First-principles data

We ran GGA-PBE on LiMg3Ag4 (Im-3m) and found that its density of states N(E) averaged over approximately EF ± 0.4 eV is 0.307 states/eV per atom.
We ran GGA-PBEsol on Bi4SeS5 (P21/m) and found that its ΔEf is -0.40 eV per atom.